Formula  Symmetry  Case  Theory  Remark  Isotropic ¹³⁹La hyperfine coupling a [MHz]  Axial ¹³⁹La hyperfine coupling b (A∥ = a + 2b) [MHz]
A-lanthanum oxide  -  Mn$_{La}$ center, charge -1, spin 5/2, about C3v symmetry, nucleus: La with 7 O at 2.33 to 2.79 Å, 3.42 Å from the atom with the most spin, mean of 3 alike  DD-PBE0 on HSE06 geometries  hardly checked against measurements for such a metal; the isotropic part lacks core polarization  1.44  0.24
ordered Hf$_{0.5}$Zr$_{0.5}$O$_2$  Pc  La$_{Zr}$–Sr$_{Hf}$ pair, polar orthorhombic phase, Hf and Zr in alternate (001) planes, charge 0, spin 1/2, about C1 symmetry, nucleus: La with 8 O at 2.20 to 2.91 Å, part of the defect, 4.7 Å from the atom with the most spin  DD-PBE0 on HSE06 geometries  the defect's images may have set the spin's place; the isotropic part lacks core polarization  19.0  12.6
baddeleyite-type hafnium oxide  -  La$_{Hf}$–La$_{Hf}$ pair, charge -1, spin 1/2, about C1 symmetry, nucleus: La with 7 O at 2.20 to 2.54 Å, part of the defect, 2.54 Å from the atom with the most spin  HSE06  this charge is never the stable one; the isotropic part lacks core polarization  23.4  14.4